## rhombohedral Se₂Ta in #166, +3.38% shear strain between [1-100] and [11-20]
rVV10 results
lowest optical phonon at the zone centre (negative if imaginary): 131.4 cm⁻¹

## hexagonal GeSn in #187, -1.5% uniaxial strain along [0001]
MS0 results
calculated band gap: 0.00 eV

## orthorhombic tridymite (O₂Si) in #20, -1% uniaxial strain along [001]
non-SCC DFTB (tight binding) results
energy relative to the unstrained cell: 0.165 meV/atom
uniaxial stress, positive in tension: -0.383 GPa

## rhombohedral NiO₃Sn in #148
PBEsol+DMFT results
largest lasting moment of a d shell in the paramagnet: 1.887 μB
largest instantaneous moment of a d shell: 1.919 μB

## trigonal HfNb₂O₈Sr in #164
PET-OMat-S (machine-learned potential) results
lowest optical phonon at the zone centre (negative if imaginary): -45.38 cm⁻¹

## monoclinic Ir₂ScZr in #12
HSE results
volume: 17.1 Å³ per atom

## tetragonal CdHf₅ in #123, +2% uniaxial strain along [100]
SevenNet-l3i5 (machine-learned potential) results
energy relative to the unstrained cell: 1.546 meV/atom
uniaxial stress, positive in tension: 1.087 GPa

## tetragonal Fe₂NScV in #123
optB88-vdW results
density of states within about 0.4 eV of the Fermi level: 1.116 states/eV per atom
largest spin moment on one atom: 1.475 μB